Calculated properties

Within DFT (r2SCAN), Co₂GeSi (P2₁) is found to have a net magnetization of 0.00 μB per atom. GdPdAuIn (F4̄3m) was studied in DFT (r2SCAN), where its shear modulus G equals 13 GPa and its Young's modulus of elasticity equals 38 GPa.